Computed values

IrAl (space group Pm-3m), free-standing 1.53 nm diameter [110] nanowire, 58 atoms per repeat, as Al29Ir29, 300 K, current along the wire; PBEsol on rescaled r²SCAN geometries (remark: not checked against measurements; functionals differ widely on its moments; its moments gain little, and may vanish with more k-points; the k-mesh may miscount a channel); ballistic conductance: 11.4 G₀; ballistic conductance per cross-sectional area: 0.482 ×10¹⁵ S/m²; ratio to the bulk's ballistic conductance per area: 1.50; ratio to the bulk's conductivity (at the same constant relaxation time): 0.557
two-atom system of uncharged Li and K in free space, lowest unrestricted SCF solution located; scalar-relativistic r²SCAN; net number of unpaired spins (0.05 Å apart): 4; net number of unpaired spins (0.07 Å apart): 4; net number of unpaired spins (0.1 Å apart): 4; net number of unpaired spins (0.125 Å apart): 4; net number of unpaired spins (0.15 Å apart): 2; net number of unpaired spins (0.2 Å apart): 2